DFT results

C4H8CdO6 (P21/c) by HSE → calculated E_gap 6.33 eV
NiSn3F9 (Cc) by HSE → calculated E_gap 1.49 eV
NH4Zn4(NH3)(PO4)3 (P-1) by HSE → calculated E_gap 5.79 eV
Sr2Ag2BiP (P3m1) by HSE → calculated E_gap 0.00 eV